First-principles data

Q: What does r²SCAN give for Cu<sub>3</sub>Pd<sub>6</sub>Ni<sub>2</sub> [P-1, No. 2]?
A: The nickel 3d density of states at the Fermi energy per eV per nickel atom is 1.04, the palladium 4d density of states at the Fermi energy per eV per palladium atom is 0.44 and the copper 3d density of states at the Fermi energy per eV per copper atom is 0.17.

Q: What does r²SCAN+rVV10 give for ordered Ba<sub>0.5</sub>Ca<sub>1.5</sub>Ni [C2/m, No. 12]?
A: The barium 5d density of states at the Fermi energy per eV per barium atom is 0.75, the calcium 3d density of states at the Fermi energy per eV per calcium atom is 0.38 and the nickel 3d density of states at the Fermi energy per eV per nickel atom is 0.50.

Q: What does r²SCAN give for Zn<sub>2</sub>Pd<sub>3</sub>Mn [Cmmm, No. 65]?
A: The manganese 3d density of states at the Fermi energy per eV per manganese atom is 0.14, the palladium 4d density of states at the Fermi energy per eV per palladium atom is 0.081 and the zinc 3d density of states at the Fermi energy per eV per zinc atom is 0.005.

Q: What does r²SCAN give for AuPd<sub>2</sub>Y [P4/mmm, No. 123]?
A: The yttrium 4d density of states at the Fermi energy per eV per yttrium atom is 0.12, the palladium 4d density of states at the Fermi energy per eV per palladium atom is 0.084 and the gold 5d density of states at the Fermi energy per eV per gold atom is 0.039.

Task: estimate the r²SCAN result for HfCu2 [P6/mmm].
Answer: hafnium 5d density of states at the Fermi energy per eV per hafnium atom 0.80 and copper 3d density of states at the Fermi energy per eV per copper atom 0.075

Task: estimate the r²SCAN result for Zr3Ni4Al2 [C2/m].
Answer: zirconium 4d density of states at the Fermi energy per eV per zirconium atom 1.03, nickel 3d density of states at the Fermi energy per eV per nickel atom 0.47 and aluminum 3p density of states at the Fermi energy per eV per aluminum atom 0.43

Q: What does r²SCAN give for SbAs<sub>2</sub>P [P4mm, No. 99]?
A: The antimony 5s density of states at the Fermi energy per eV per antimony atom is 0.018, the antimony 5p density of states at the Fermi energy per eV per antimony atom is 0.069, the arsenic 4s density of states at the Fermi energy per eV per arsenic atom is 0.014, the arsenic 4p density of states at the Fermi energy per eV per arsenic atom is 0.088 and the phosphorus 3p density of states at the Fermi energy per eV per phosphorus atom is 0.075.

Q: What does r²SCAN give for orthorhombic MoB?
A: The molybdenum 4d density of states at the Fermi energy per eV per molybdenum atom is 0.74 and the boron 2p density of states at the Fermi energy per eV per boron atom is 0.090.

Task: estimate the r²SCAN result for Au<sub>6</sub>SrSi<sub>2</sub> [P4/mmm, No. 123].
Answer: strontium 4d density of states at the Fermi energy per eV per strontium atom 0.25, gold 5d density of states at the Fermi energy per eV per gold atom 0.078 and silicon 3p density of states at the Fermi energy per eV per silicon atom 0.29

Task: estimate the r²SCAN result for MnFe3 [Fm-3m].
Answer: manganese 3d density of states at the Fermi energy per eV per manganese atom 0.78 and iron 3d density of states at the Fermi energy per eV per iron atom 0.74

Q: What does r²SCAN give for La4PdZn [F-43m]?
A: The lanthanum 5d density of states at the Fermi energy per eV per lanthanum atom is 1.06, the lanthanum 4f density of states at the Fermi energy per eV per lanthanum atom is 0.11, the palladium 4d density of states at the Fermi energy per eV per palladium atom is 0.15 and the zinc 3d density of states at the Fermi energy per eV per zinc atom is 0.011.

Q: What does r²SCAN give for Ru<sub>6</sub>YAs<sub>4</sub> [P-6m2, No. 187]?
A: The yttrium 4d density of states at the Fermi energy per eV per yttrium atom is 0.25, the ruthenium 4d density of states at the Fermi energy per eV per ruthenium atom is 0.60, the arsenic 4s density of states at the Fermi energy per eV per arsenic atom is 0.037 and the arsenic 4p density of states at the Fermi energy per eV per arsenic atom is 0.14.

Task: estimate the r²SCAN result for GaCuZrSc [F-43m, No. 216].
Answer: scandium 3d density of states at the Fermi energy per eV per scandium atom 0.62, zirconium 4d density of states at the Fermi energy per eV per zirconium atom 0.71, copper 3d density of states at the Fermi energy per eV per copper atom 0.10, gallium 4s density of states at the Fermi energy per eV per gallium atom 0.005 and gallium 4p density of states at the Fermi energy per eV per gallium atom 0.15

Q: What does r²SCAN give for Ni14CuGa [Amm2]?
A: The nickel 3d density of states at the Fermi energy per eV per nickel atom is 1.09, the copper 3d density of states at the Fermi energy per eV per copper atom is 0.19, the gallium 4s density of states at the Fermi energy per eV per gallium atom is 0.094 and the gallium 4p density of states at the Fermi energy per eV per gallium atom is 0.23.

Q: What does r²SCAN give for Rh<sub>4</sub>PrB<sub>4</sub> [P4<sub>2</sub>/nmc, No. 137]?
A: The praseodymium 5d density of states at the Fermi energy per eV per praseodymium atom is 0.55, the rhodium 4d density of states at the Fermi energy per eV per rhodium atom is 0.60 and the boron 2p density of states at the Fermi energy per eV per boron atom is 0.31.

Task: estimate the r²SCAN result for AgPtBa<sub>4</sub> [P4/mmm, No. 123].
Answer: barium 5d density of states at the Fermi energy per eV per barium atom 0.82, platinum 5d density of states at the Fermi energy per eV per platinum atom 0.054 and silver 4d density of states at the Fermi energy per eV per silver atom 0.026